Calculated properties

crystal & symmetry & theory & remark & result \\
\hline
C4H5N3Se & P-1 & HSE06+D3 & - & computed VBM–CBM gap 4.70 eV \\
C$_3$H$_5$As$_3$O$_8$ & No. 36 & rVV10 & doubtful & electron effective mass m* 1.11 m_e \\